{"compound": "strontium nickel palladium selenide (Sr₄NiPd₃Se₈)", "space_group": "C2/m, monoclinic", "method": "r²SCAN", "remark": "doubtful: the gap is so narrow that the bands may be inverted", "reciprocal of the direction-averaged inverse hole effective mass [m_e]": 2.871}
{"compound": "RbAu₂AsS₄", "space_group": "I222, orthorhombic", "method": "GGA-PBEsol", "reciprocal of the direction-averaged inverse hole effective mass [m_e]": 0.591, "VRH shear modulus G [GPa]": 6.11, "Young's modulus (Voigt–Reuss–Hill average) [GPa]": 16.40, "VRH Poisson's ratio": 0.342, "longitudinal acoustic velocity (polycrystalline average) [km s⁻¹]": 2.172}
{"compound": "Bi₄Se₃S₅", "space_group": "Cm, monoclinic", "method": "rev-vdW-DF2", "reciprocal of the direction-averaged inverse hole effective mass [m_e]": 0.292, "energy relative to the composition-weighted average of BiSe₂ and BiS₂ in their C2/m forms [meV per atom]": 10.06}
{"compound": "Rb₂CdF₂Cl₂", "space_group": "I4/mmm, tetragonal", "method": "LDA", "reciprocal of the direction-averaged inverse hole effective mass [m_e]": 3.944}
{"compound": "Rb4Ag2PAs", "space_group": "Amm2", "method": "r²SCAN", "remark": "doubtful", "reciprocal of the direction-averaged inverse hole effective mass [m_e]": 1.907}
{"compound": "SnTeS4", "space_group": "C2/m", "system": "sheet, 2 layers", "method": "r²SCAN+D3(BJ)", "reciprocal of the direction-averaged inverse hole effective mass [m_e]": 0.521}
{"compound": "Mg₃HgTeSe₃", "space_group": "R3m, rhombohedral", "method": "PBEsol+D3", "reciprocal of the direction-averaged inverse hole effective mass [m_e]": 0.317, "energy relative to the composition-weighted average of Mg₃HgTe₄ and Mg₃HgSe₄ in their P-43m forms [meV per atom]": 11.21}
{"compound": "K4Mg4As2BiSb", "space_group": "I4mm", "method": "HLE17", "remark": "doubtful", "reciprocal of the direction-averaged inverse hole effective mass [m_e]": 0.671}
{"compound": "Be2Zn2Te3S", "space_group": "Cm", "method": "GGA-PBEsol", "reciprocal of the direction-averaged inverse hole effective mass [m_e]": 0.265, "VRH shear modulus G [GPa]": 30.73, "Young's modulus (Voigt–Reuss–Hill average) [GPa]": 78.53, "highest zone-center phonon frequency of the computed cell [1/cm]": 483.0, "energy relative to the composition-weighted average of BeZnTe₂ and BeZnS₂ in their R3m forms [meV per atom]": 79.10, "VRH Poisson's ratio": 0.278}
{"compound": "Ga₄BP₅", "space_group": "R3m, rhombohedral", "method": "optB86b-vdW", "reciprocal of the direction-averaged inverse hole effective mass [m_e]": 0.224}
{"compound": "potassium lithium antimonide (KLi₂Sb)", "space_group": "Pmmn, orthorhombic", "method": "LDA", "reciprocal of the direction-averaged inverse hole effective mass [m_e]": 0.336, "VRH shear modulus G [GPa]": 13.90, "Young's modulus (Voigt–Reuss–Hill average) [GPa]": 33.64, "highest zone-center phonon frequency of the computed cell [1/cm]": 416.6, "VRH Poisson's ratio": 0.210, "longitudinal acoustic velocity (polycrystalline average) [km s⁻¹]": 3.625}
{"compound": "Pb₅SSe₄", "space_group": "I4/m, tetragonal", "method": "WC", "reciprocal of the direction-averaged inverse hole effective mass [m_e]": 0.122}
{"compound": "YTlGeBr₆", "space_group": "P312, trigonal", "method": "LDA", "reciprocal of the direction-averaged inverse hole effective mass [m_e]": 2.471}
{"compound": "francium lithium magnesium telluride (FrLiMgTe₂)", "space_group": "I-4m2, tetragonal", "method": "GGA-PBEsol", "reciprocal of the direction-averaged inverse hole effective mass [m_e]": 1.911, "VRH shear modulus G [GPa]": 12.76, "Young's modulus (Voigt–Reuss–Hill average) [GPa]": 31.54, "C11 [GPa]": 42.53, "C12 [GPa]": 8.88}
{"compound": "Cu₃VSe₃S", "space_group": "R3m, rhombohedral", "method": "r²SCAN", "reciprocal of the direction-averaged inverse hole effective mass [m_e]": 0.599, "energy relative to the composition-weighted average of Cu₃VSe₄ and Cu₃VS₄ in their P-43m forms [meV per atom]": -1.62}
{"compound": "SbAt₃", "space_group": "R-3, rhombohedral", "method": "optB88-vdW", "reciprocal of the direction-averaged inverse hole effective mass [m_e]": 0.812, "VRH shear modulus G [GPa]": 6.36, "Young's modulus (Voigt–Reuss–Hill average) [GPa]": 16.22, "C11 [GPa]": 23.97, "C12 [GPa]": 7.82}
{"compound": "CaF2", "space_group": "Fm-3m", "method": "HSE", "reciprocal of the direction-averaged inverse hole effective mass [m_e]": 1.951}
{"compound": "CdCl₂ (cadmium dichloride)", "space_group": "R-3m, rhombohedral", "method": "r²SCAN+D3(BJ)", "remark": "doubtful", "reciprocal of the direction-averaged inverse hole effective mass [m_e]": 1.310}
{"compound": "hafnium zirconium selenide (HfZr₃Se₈)", "space_group": "P1, triclinic", "method": "WC", "reciprocal of the direction-averaged inverse hole effective mass [m_e]": 0.273, "energy relative to the composition-weighted average of ZrSe₂ and HfSe₂ in their Pca21 forms [meV per atom]": 0.256}
{"compound": "rubidium silver fluoride (RbAgF₂)", "space_group": "R-3m, rhombohedral", "method": "GGA-PBEsol", "remark": "doubtful", "reciprocal of the direction-averaged inverse hole effective mass [m_e]": 4.286}
{"compound": "rubidium lithium chromium bromide (Rb₂LiCrBr₆)", "space_group": "P-3m1, trigonal", "method": "GGA-PBEsol", "remark": "doubtful", "reciprocal of the direction-averaged inverse hole effective mass [m_e]": 3.167}
{"compound": "W₂S₃Te", "space_group": "P2/m, monoclinic", "system": "isolated sheet, 1 layer", "method": "TASK", "remark": "doubtful", "reciprocal of the direction-averaged inverse hole effective mass [m_e]": 2.358}
{"compound": "TiBrCl", "space_group": "Cm, monoclinic", "method": "LDA", "remark": "doubtful", "reciprocal of the direction-averaged inverse hole effective mass [m_e]": 0.912}
{"compound": "Sn₃SiO₈", "space_group": "P-4m2, tetragonal", "method": "r²SCAN", "remark": "doubtful", "reciprocal of the direction-averaged inverse hole effective mass [m_e]": 3.428}
{"compound": "NbSeSI₂", "space_group": "P-1, triclinic", "system": "isolated sheet, 2 layers", "method": "rVV10", "reciprocal of the direction-averaged inverse hole effective mass [m_e]": 1.511}
{"compound": "HfSeHBr", "space_group": "R3m, rhombohedral", "method": "LDA", "reciprocal of the direction-averaged inverse hole effective mass [m_e]": 0.699}
{"compound": "SnGeS₂Se₂", "space_group": "Cm, monoclinic", "system": "isolated sheet, 1 layer", "method": "PBEsol+D3(BJ)", "reciprocal of the direction-averaged inverse hole effective mass [m_e]": 0.459}
{"compound": "ScSiGeTaO₈", "space_group": "I-4m2, tetragonal", "method": "vdW-DF2", "reciprocal of the direction-averaged inverse hole effective mass [m_e]": 2.977, "energy relative to the composition-weighted average of ScSi₂TaO₈ and ScGe₂TaO₈ in their I-4m2 forms [meV per atom]": 11.34}
{"compound": "Ag₂Au₂As₃PO₈", "space_group": "Pm, monoclinic", "method": "r²SCAN+D3(BJ)", "reciprocal of the direction-averaged inverse hole effective mass [m_e]": 0.311, "energy relative to the composition-weighted average of AgAuP₂O₄ and AgAuAs₂O₄ in their Pm forms [meV per atom]": 4.176}
{"compound": "CsLiTeBr₆", "space_group": "P312, trigonal", "method": "BLYP+D3(BJ)", "remark": "doubtful", "reciprocal of the direction-averaged inverse hole effective mass [m_e]": 3.993}
{"compound": "Ba₃SrTaNbO₉", "space_group": "P3m1, trigonal", "method": "LDA", "reciprocal of the direction-averaged inverse hole effective mass [m_e]": 1.515}
{"compound": "CuAlTe2", "space_group": "Pm", "method": "LDA", "reciprocal of the direction-averaged inverse hole effective mass [m_e]": 0.305}